rev-vdW-DF2 gives the saddle point for H migration into the Al/Ru-terminated (110) surface of RuAl (1.3 H atoms per nm², between the lowest-energy site up to 2.15 Å below the surface and the lowest-energy site 2.15–4.3 Å below it) a lower of the two H vibrational frequencies perpendicular to the path (host atoms fixed) of 1296 cm^-1 and an upper transverse-mode frequency of hydrogen in the rigid-lattice approximation of 1567 cm^-1.